Simulation summary

intermetallic Ti<sub>3</sub>Ir<sub>4</sub>In in P4/mmm, No. 123 by PBEsol+DMFT → largest lasting moment of a d shell in the paramagnet 0.103 μB, largest instantaneous moment of a d shell 1.551 μB
iron gallium germanide Fe<sub>4</sub>GaGe<sub>3</sub> in R3, No. 146 by PBEsol+DMFT → largest lasting moment of a d shell in the paramagnet 0.757 μB, largest instantaneous moment of a d shell 1.836 μB
intermetallic VCr<sub>3</sub>Pt<sub>12</sub> in Im-3m, No. 229 by PBEsol+DMFT → largest lasting moment of a d shell in the paramagnet 3.550 μB, largest instantaneous moment of a d shell 3.784 μB
zirconium molybdenum silicide Zr<sub>2</sub>MoSi<sub>6</sub> in C222, No. 21 by PBEsol+DMFT → largest lasting moment of a d shell in the paramagnet 0.000 μB, largest instantaneous moment of a d shell 1.728 μB, mass enhancement of the quasiparticles 1.028
sodium niobium vanadium sulfide Na<sub>2</sub>NbVS<sub>4</sub> in P-6m2, No. 187, neutral S-on-Na antisite defect (S<sub>Na</sub>), 32-site supercell by PBEsol+DMFT → largest lasting moment of a d shell in the paramagnet 0.319 μB, largest instantaneous moment of a d shell 1.885 μB
KFeMo2O8 in P-3m1, (10-10) surface, 9.8 Å film by PBEsol+DMFT → largest lasting moment of a d shell in the paramagnet 3.712 μB, largest instantaneous moment of a d shell 3.844 μB
aluminum tantalum niobium oxide Al<sub>2</sub>TaNbO<sub>8</sub> in Cm, No. 8 by PBEsol+DMFT → largest lasting moment of a d shell in the paramagnet 0.000 μB, largest instantaneous moment of a d shell 1.371 μB
wolframite-type ScNbO4 in P2/c by PBEsol+DMFT → largest lasting moment of a d shell in the paramagnet 0.000 μB, largest instantaneous moment of a d shell 1.352 μB
cinnabar-type HgSe, Ni dopant on a Hg site (Ni<sub>Hg</sub>), 1 of 12 replaced by PBEsol+DMFT → largest lasting moment of a d shell in the paramagnet 1.783 μB, largest instantaneous moment of a d shell 1.866 μB
ClHMnO in Cmc2<sub>1</sub>, No. 36, neutral vacant Mn site (Va<sub>Mn</sub>), 32-site supercell by PBEsol+DMFT → largest lasting moment of a d shell in the paramagnet 4.873 μB, largest instantaneous moment of a d shell 4.886 μB
intermetallic FeCo<sub>4</sub>Ni<sub>2</sub> in Cm, No. 8 by PBEsol+DMFT → largest lasting moment of a d shell in the paramagnet 1.278 μB, largest instantaneous moment of a d shell 2.177 μB, mass enhancement of the quasiparticles 2.221
Fe6Co2N in I4/mmm by PBEsol+DMFT → largest lasting moment of a d shell in the paramagnet 2.136 μB, largest instantaneous moment of a d shell 2.544 μB
BaCaRu3O10 in Cm by PBEsol+DMFT → largest lasting moment of a d shell in the paramagnet 0.770 μB, largest instantaneous moment of a d shell 1.796 μB, mass enhancement of the quasiparticles 1.919
intermetallic V<sub>2</sub>Pt<sub>9</sub>Ag in P4/mmm, No. 123 by PBEsol+DMFT → largest lasting moment of a d shell in the paramagnet 0.793 μB, largest instantaneous moment of a d shell 2.005 μB
orthorhombic Ti<sub>2</sub>Br<sub>5</sub>I in Amm2 by PBEsol+DMFT → largest lasting moment of a d shell in the paramagnet 0.586 μB, largest instantaneous moment of a d shell 1.482 μB, mass enhancement of the quasiparticles 1.673
scandium chromium carbide Sc<sub>2</sub>CrC<sub>2</sub> in C2/m, No. 12, (001) face, thickness t = 5.5 Å by PBEsol+DMFT → largest lasting moment of a d shell in the paramagnet 0.440 μB, largest instantaneous moment of a d shell 1.937 μB, mass enhancement of the quasiparticles 1.206